[DFT-r2SCAN] GaTa₂B (space group P6₃/mmc): volume = 14.8 Å³/atom
[DFT-r2SCAN] Sr₂Cu₂CmRuO₉ (space group P3m1): site moments (Cm) = 6.58 μB, site moments (Ru) = -1.48 μB
[DFT-r2SCAN] Ag₃PtMg₄ (space group P4/mmm): states at the Fermi level = 0.28 per eV per atom
[DFT-r2SCAN] PdAuF4 (space group C2/c): net moment = 0.00 μB/atom
[DFT-r2SCAN] Ti2MnNiIr2Ga2 (space group P-4m2): energy of formation = -0.68 eV/atom
[r2SCAN+U+rVV10] NiCuI₄ (space group C2): nearest neighbours (Cu–I) = 2.56 Å, nearest neighbours (Ni–I) = 2.57 Å
[DFT-r2SCAN] Nb2Pd8In (space group C2/m): electrons per atom (filled shells, Nb 4d) = 4.0, band centre from the Fermi level (filled shells, Nb 4d) = -3.05 eV, electrons per atom (filled shells, Pd 4d) = 9.2, band centre from the Fermi level (filled shells, Pd 4d) = -3.29 eV, electrons per atom (filled shells, In 5s) = 1.1, band centre from the Fermi level (filled shells, In 5s) = -6.22 eV
[r2SCAN+rVV10] Pd₂CoTe₆ (space group P-31m): permittivity at 633 nm (ε1) = -8.4, permittivity at 633 nm (ε2) = 22
[DFT-r2SCAN] Ti6CuGa (space group P4/mmm): nearest neighbours (Ti–Cu) = 2.81 Å, nearest neighbours (Ti–Ti) = 2.81 Å, nearest neighbours (Ti–Ga) = 2.82 Å
[DFT-r2SCAN] Y2Au3Ga5 (space group P-4m2): states at Fermi level with spin-orbit coupling = 0.34 per eV per atom
[r2SCAN+rVV10] Ta₂O₁₁Se₂ (space group R-3m): distance to the next valence band = 0.00 eV
[r2SCAN+rVV10] Sr2Pd3Sb3 (space group Immm): states at the Fermi level per eV per atom of its element (Sr 4d) = 0.19, states at the Fermi level per eV per atom of its element (Pd 4d) = 0.21, states at the Fermi level per eV per atom of its element (Sb 5s) = 0.025, states at the Fermi level per eV per atom of its element (Sb 5p) = 0.33
[DFT-r2SCAN] Au₂BaGe₂ (space group I4/mmm): electrons per atom (filled shells, Ba 5p) = 6.0, band centre from the Fermi level (filled shells, Ba 5p) = -13.47 eV, electrons per atom (filled shells, Au 5d) = 9.6, band centre from the Fermi level (filled shells, Au 5d) = -4.92 eV, electrons per atom (filled shells, Ge 4s) = 1.7, band centre from the Fermi level (filled shells, Ge 4s) = -8.17 eV
[r2SCAN+rVV10] TaMn₂Te₆ (space group C2/m): sizes of spin moments (with spin-orbit coupling, Mn) = 3.80 μB, sizes of spin moments (with spin-orbit coupling, Ta) = 0.29 μB, net spin moment (with spin-orbit coupling) = 7.16 μB per formula unit
[DFT-r2SCAN] La₅Ge₃N (space group I4/mcm): energy of formation = -1.07 eV/atom
[r2SCAN+rVV10] BiSAt (space group P2₁/m): mean Bader charge (Bi) = 1.20 e, mean Bader charge (S) = -0.84 e, mean Bader charge (At) = -0.36 e
[r2SCAN+rVV10] MgBa₂Te₃ (space group Pnma): electron mass (along b) = 0.29 m_e, electron mass (along a) = 0.46 m_e, electron mass (along c) = 0.67 m_e
[DFT-r2SCAN] BiCoLa₄ (space group C2/m): plasma frequency = 2.17 eV, rms Fermi velocity = 2.46 ×10⁵ m/s, resistivity times mean free path = 27.8 ×10⁻¹⁶ Ω m², lowest plasma frequency = 1.48 eV, highest plasma frequency = 2.46 eV, resistivity times mean free path along best axis = 22.0 ×10⁻¹⁶ Ω m²
[DFT-r2SCAN] InPt₂SrSi (space group P4/nmm): permittivity at 633 nm (ε1) = -8.9, permittivity at 633 nm (ε2) = 12
[r2SCAN+rVV10] Pr(HPO₃)(H₂PO₂)·2H₂O (space group P2₁2₁2₁) (remark: 4f levels left out): calculated band gap = 5.96 eV
[DFT-r2SCAN] Rh₂TiZr (space group Cmcm): wavelength (dip in reflectance) = 520 nm, reflectance (dip in reflectance) = 46 %
[r2SCAN+rVV10] InSb₄Te₇ (space group P-3m1): states at the Fermi level per eV per atom of its element (In 5s) = 0.67, states at the Fermi level per eV per atom of its element (In 5p) = 0.025, states at the Fermi level per eV per atom of its element (Sb 5s) = 0.041, states at the Fermi level per eV per atom of its element (Sb 5p) = 0.11, states at the Fermi level per eV per atom of its element (Te 5s) = 0.006, states at the Fermi level per eV per atom of its element (Te 5p) = 0.23
[DFT-r2SCAN] Cu₃AsSe₃S (space group Cm): elastic constant (C46) = -0.2 GPa
[DFT-HSE06] NH₄Ti(C₂O₄)₂·2H₂O (space group P6₄22): sizes of the largest moments within atomic spheres (Ti) = 0.73 μB